{"formula": "Co (0001)/KCl (001) interface", "xc": "r²SCAN+rVV10", "interfacial distance [Å]": 2.78}
{"formula": "monoclinic ZrSe3 (001) covered by monoclinic Y2MoO6 (100)", "xc": "r²SCAN+rVV10 with HSE06 band edges", "valence band offset (Y2MoO6 relative to ZrSe3) [eV]": -1.09, "conduction band offset (Y2MoO6 relative to ZrSe3) [eV]": 1.29}
{"formula": "cubic LiCl (100)/tetragonal Zr3GeO8 (001) stack", "xc": "r²SCAN+rVV10", "interfacial work of separation [J m⁻²]": 1.04, "shortest interatomic distance across the interface [Å]": 1.92, "interface dipole Δ [eV]": -0.662}
{"formula": "NiSi/Si (111) Schottky junction, with interfacial Sn", "xc": "r2SCAN meta-GGA", "interfacial energy γ [J m⁻²]": 1.21}
{"formula": "monoclinic NbSe3 (10-1)/orthorhombic Ba2ZnBi2 (110) stack", "xc": "r²SCAN+rVV10", "shortest interatomic distance across the interface [Å]": 3.25, "interface dipole Δ [eV]": 2.09}
{"formula": "cubic CoAl (110)/fcc Cu (110) stack, fit 2", "xc": "r²SCAN+rVV10", "interfacial work of separation [J m⁻²]": 3.37, "shortest interatomic distance across the interface [Å]": 2.36, "ΔΦ (CoAl relative to Cu) [eV]": 0.397}
{"formula": "film of Sc2Si2O7 on 4H-SiC", "xc": "r²SCAN with hybrid band edges", "remark": "a learned potential made the glass; this method failed a lab check: barrier for electrons", "conduction band offset (CBO, Sc2Si2O7 minus 4H-SiC) [eV]": 1.48}
{"formula": "tetragonal TiH2 (101)/rhombohedral Ba2PCl (0001) stack", "xc": "r²SCAN+rVV10", "remark": "this method failed a lab check: work of separation", "interfacial work of separation [J m⁻²]": 0.390}
{"formula": "tetragonal CuInS2 (101) covered by orthorhombic YCuS2 (100)", "xc": "r²SCAN+rVV10 with HSE06 band edges", "valence band offset (YCuS2 relative to CuInS2) [eV]": -0.511, "conduction band offset (YCuS2 relative to CuInS2) [eV]": 0.952}
{"formula": "cubic pyrochlore Ca2Ta2O7 (100)/t-ZrO2 (001) stack", "xc": "r²SCAN+rVV10", "interfacial work of separation [J m⁻²]": 1.49, "shortest interatomic distance across the interface [Å]": 2.09, "interface dipole Δ [eV]": 0.653}
{"formula": "tetragonal YSi2 (101)/monoclinic Bi2Se3O10 (100) stack", "xc": "r²SCAN+rVV10", "shortest interatomic distance across the interface [Å]": 1.70, "interface dipole Δ [eV]": -2.30}
{"formula": "orthorhombic SrHfO3 (010)/tetragonal ThOS (001) stack", "xc": "r²SCAN+rVV10", "interfacial work of separation [J m⁻²]": 0.978, "shortest interatomic distance across the interface [Å]": 2.67, "interface dipole Δ [eV]": -0.0947}
{"formula": "fcc Ni (110)/cubic CaO (100) stack, fit 2", "xc": "r²SCAN+rVV10", "remark": "this method failed a lab check: work of separation", "interfacial work of separation [J m⁻²]": 1.22}
{"formula": "rhombohedral Ti2O3 (0001)/cubic ZnTe (110) stack, fit 3", "xc": "r²SCAN+rVV10", "shortest interatomic distance across the interface [Å]": 2.54, "interface dipole Δ [eV]": -1.12}
{"formula": "P4/mmm NbRu(101) on P63/mmc AgAlO2(10-10)", "xc": "r²SCAN+rVV10", "remark": "this method failed a lab check: work of separation", "interfacial work of separation [J m⁻²]": 2.30}
{"formula": "cubic AlAs (100)/SiO2 (001) [I-42d] stack, fit 2", "xc": "r²SCAN+rVV10", "shortest interatomic distance across the interface [Å]": 1.68}